DFT results

1. ordered Cd0.375Zn0.625S0.75Te0.25 in P3m1: HSE06 calculated smallest direct gap 1.176 eV, hole mass (harmonic mean over directions) 0.340 m_e
2. YAuOS in Cmme, -1% biaxial strain in the (001) plane: GW (G0W0@r²SCAN) calculated smallest direct gap 0.829 eV